Computed values

At the r2SCAN level, Rh substituting for Mg in ordered Mg0.125Zn0.875Se [F-43m] (an ordered alloy) (remark: the spin is unsure) shows an on-site magnetic moment of Rh in the 0 charge state, integrated over the PAW sphere of 1.88 Bohr magnetons and an on-site magnetic moment of Rh in the -1 charge state, integrated over the PAW sphere of 1.43 Bohr magnetons.